Simulation summary

With GGA-PBE, we obtain for O4SiTi [Pmn2_1] a formation energy from the elements of -2.8 eV/atom.